Calculated properties

Task: estimate the PBEsol result for SnNb2O6 in C2/c.
Answer: energy of formation -2.46 eV/atom

Task: estimate the MACE-MPA-0 (machine-learned potential) result for Ti5Al2C3 in R-3m.
Answer: energy of formation -0.79 eV/atom

Task: estimate the r2SCAN result for ScPdGa in P-6m2.
Answer: energy of formation -0.87 eV/atom

Q: What does r2SCAN+D3(BJ) give for SnHfS2Se2 in C2/m?
A: The energy of formation is -1.07 eV/atom.

Q: What does WC give for W2MoO6 in P-31m (remark: doubtful: it includes the strain energy of another functional's geometry)?
A: The energy of formation is -1.97 eV/atom.

Task: estimate the PBEsol result for YScTl2Te4 in P2/m.
Answer: energy of formation -0.96 eV/atom

Task: estimate the r2SCAN result for Ba4RuAu in C2/m.
Answer: energy of formation -0.10 eV/atom

Q: What does PET-OMat-S (machine-learned potential) give for Sn7S2Se2Te3 in C2/m?
A: The energy of formation is -0.36 eV/atom.

Q: What does PBEsol give for NpCo2 in R-3m?
A: The energy of formation is -0.02 eV/atom.

Task: estimate the PBEsol result for PbIn2Te4 in I422.
Answer: energy of formation -0.26 eV/atom

Q: What does r2SCAN+SOC give for Zr4PtIn2Ga in I4/mmm (remark: doubtful: it includes the strain energy of another functional's geometry)?
A: The energy of formation is -0.60 eV/atom.

Q: What does RPA@r2SCAN give for Ta2Ru3 in C2/m?
A: The energy of formation is -0.15 eV/atom.

Q: What does r2SCAN give for CrB3 in R-3m?
A: The energy of formation is -0.23 eV/atom.

Q: What does LDA give for CAl4Cl6O in R3m (remark: doubtful: it includes the strain energy of another functional's geometry)?
A: The energy of formation is -0.98 eV/atom.

Task: estimate the PET-MAD-S 1.6 (machine-learned potential) result for Cs3AsS4 in I-43m.
Answer: energy of formation -1.04 eV/atom

Task: estimate the r2SCAN+rVV10 result for PbAl2ZrO6 in R32.
Answer: energy of formation -2.86 eV/atom

Task: estimate the rVV10 result for C16H4F6P2Se2 in P-1.
Answer: energy of formation -0.31 eV/atom

Task: estimate the PET-OMat-S (machine-learned potential) result for RuAg3Co2 in P3m1.
Answer: energy of formation 0.26 eV/atom

Q: What does vdW-DF3-opt2 give for Sc4SnGeSe2 in P2/m?
A: The energy of formation is -1.24 eV/atom.

Task: estimate the LDA result for Ge4SSe2Te in P4mm.
Answer: energy of formation -0.23 eV/atom

Q: What does r2SCAN+rVV10 give for HfZrGeO6 in P3m1 (remark: doubtful: it includes the strain energy of another functional's geometry)?
A: The energy of formation is -2.94 eV/atom.

Task: estimate the SOGGA result for Ag2AuAl in P4/mmm.
Answer: energy of formation -0.09 eV/atom

Q: What does PBEsol give for ScNi3Si2 in P6/mmm?
A: The energy of formation is -0.76 eV/atom.

Task: estimate the r2SCAN result for CdYPd5AsP in P4mm.
Answer: energy of formation -0.76 eV/atom